First-principles data

Crystal  Case  Theory  Remark  Result
stibnite Sb2S3  F_S center, 4c Wyckoff site, 3 Sb neighbors, mean distance 2.75 Å  DD-RSH-CAM  a further charge may be stable; this method missed its lab check  highest stable defect charge state 1 e; minimum stable charge state -1 e
bare (110)-oriented Mo  band of the Mo-O stretch of O bonded to Mo (one mode per cell) at the reacting site after the step MoOCl4 → MoOCl3* + Cl*, A_cell = 1.1 nm²  r2SCAN+rVV10  not checked against measurements; the product may have lower forms  IR intensity per cell from the dynamic dipole normal to the surface 63 km/mol
free-standing fluorite (Fm-3m) CeO2(111) slab with 5 cation layers  NH groups replacing surface oxygen one for one, 3 per 51 Å² on each face  LDA on r2SCAN+rVV10 geometries  not checked against measurements; sensitive to the arrangement of H  size of the vacuum-level shift from one face to the other 0.00 eV
Ga-doped Σ7 (21-30)[0001] symmetric tilt grain boundary of hcp Ru  1 solute atom per 0.61 nm²  RPBE  only its sign in r2SCAN was checked against measurements; the host has moments that may be an artifact  effect of solute on work of separation, per solute atom, Rice-Wang (positive = cohesion-enhancing, negative = embrittling), ground-state solute site on either fracture surface -1.11 eV